Simulation summary

| Crystal | Symmetry | Case | Method | Calculated bandgap energy [eV] | experiment |
|---|---|---|---|---|---|
| ordered Hf0.5Ti0.5O2(100) surface | #119 | 3.9 Å film | PBE | 3.8 | Hf0.5Ti0.5O2 (orthorhombic, Pbcn): optical gap = 3.42 eV (film, annealed, indirect allowed transition, XPS Hf:Ti 0.38:0.62, optical absorption) |
| Cs2WCl6 | - | slab model of the (110) surface, about 7 Å thick, with F for the outermost Cl | HSE06 | 0.8 | - |